Simulation summary

Compound	Space group	Case	Method	Remark	Result
Sc$_{4}$In$_{2}$O$_{9}$ (scandium indium oxide)	P$\bar{3}$c1, no. 165	interstitial F	DFT (r2SCAN)	with the framework broken	binding energy of one added F atom 0.07 eV
Lu2Ru2O7	Fd-3m	interstitial F	DFT (r2SCAN)	-	binding energy of one added F atom 0.91 eV; volume that one added F atom takes up 8.5 Å³; change of the cell's net moment with one F atom added 1 μB
intermetallic TaPd$_{5}$Au$_{2}$	I4/mmm, no. 139	interstitial F	DFT (r2SCAN)	-	binding energy of one added F atom 0.48 eV; volume that one added F atom takes up 17.0 Å³; change of the cell's net moment with one F atom added 0.00 μB
ordered Hf$_{0.2}$Zr$_{0.8}$N	I4/m, no. 87	interstitial F	DFT (r2SCAN)	-	binding energy of one added F atom 0.39 eV; volume that one added F atom takes up 11.3 Å³; change of the cell's net moment with one F atom added 0.00 μB
Zr$_{3}$Cu$_{4}$Ge$_{6}$ (zirconium copper germanide)	I4/mmm, no. 139	interstitial F	DFT (r2SCAN)	-	binding energy of one added F atom 1.30 eV; volume that one added F atom takes up 15.4 Å³; change of the cell's net moment with one F atom added 0.00 μB
Ni$_{7}$PdSi$_{8}$ (nickel palladium silicide)	P$\bar{1}$, no. 2	interstitial F	DFT (r2SCAN)	-	binding energy of one added F atom -0.02 eV; volume that one added F atom takes up 15.3 Å³; change of the cell's net moment with one F atom added 0.00 μB
Dy$_{2}$FeN$_{3}$ (dysprosium iron nitride)	Immm, no. 71	interstitial F	DFT (r2SCAN)	4f moments left out	binding energy of one added F atom 1.54 eV; volume that one added F atom takes up 6.3 Å³; change of the cell's net moment with one F atom added 1 μB
Nb$_{2}$Be$_{3}$Si (niobium beryllium silicide)	Fmmm, no. 69	interstitial F	DFT (r2SCAN)	-	binding energy of one added F atom 0.56 eV; volume that one added F atom takes up 9.1 Å³; change of the cell's net moment with one F atom added 0.00 μB
intermetallic La$_{2}$NiGa	P2$_{1}$/m, no. 11	interstitial F	DFT (r2SCAN)	-	binding energy of one added F atom 5.00 eV; volume that one added F atom takes up 9.7 Å³; change of the cell's net moment with one F atom added 0.00 μB
N2 Si1 Zr4	Cmcm, no. 63	interstitial F	DFT (r2SCAN)	-	binding energy of one added F atom 2.99 eV; volume that one added F atom takes up 7.7 Å³; change of the cell's net moment with one F atom added 0.00 μB
Sc$_{5}$Zr$_{3}$N$_{8}$ (scandium zirconium nitride)	R$\bar{3}$m, no. 166	interstitial F	DFT (PBEsol)	-	binding energy of one added F atom 0.45 eV; volume that one added F atom takes up 11.5 Å³; change of the cell's net moment with one F atom added 0.00 μB
Hf1 O6 Si2	C2/c, no. 15	interstitial F	DFT (r2SCAN)	-	binding energy of one added F atom 0.06 eV; volume that one added F atom takes up 5.7 Å³; change of the cell's net moment with one F atom added 1 μB